Calculated properties

| Crystal | Space group | System | Functional | Result |
|---|---|---|---|---|
| Na2O6SeSi | No. 146 | +0.75% biaxial strain in the (11-20) plane | BLYP | calculated smallest direct gap 3.142 eV |
| AlMoW | No. 42 | - | vdW-DF | density of states within about 0.2 eV of the Fermi level 0.767 states/eV per atom |